r2SCAN predicts that germanium replacing silicon in Ru3 Si2 W1 (#123) (12.5% Ge) has a cell parameter a of 2.876 angstrom, a unit-cell edge length c of 9.572 angstrom, an average distance from the impurity site to the 8 nearest atoms of 2.524 angstrom and a volume change per atom of 0.884 %.